r2SCAN+rVV10 predicts that a free-standing (010) film of 6 cation layers cut from polar orthorhombic (Pca21) HfO2 (polar axis c, with 1 NH3 taken up on each face per 26 Å² cell) (remark: not checked against measurements; the bare film is only metastable) has a reaction energy per NH$_{3}$ taken up by the bare film (negative if exothermic) of -1.772 eV.

TASK gives V_O defect in the interface region of a-ZrO$_{2}$ on a-SiO$_{2}$ (3-coordinated site (all Zr) in amorphous ZrO$_{2}$, 1.3 Å away from interface 2) (remark: one site in one model; a metastable level in HSE06; the same calculation in HSE06 missed its lab check) a defect level (+1/0) above E$_{V}$ of a-ZrO$_{2}$ of 3.23 eV.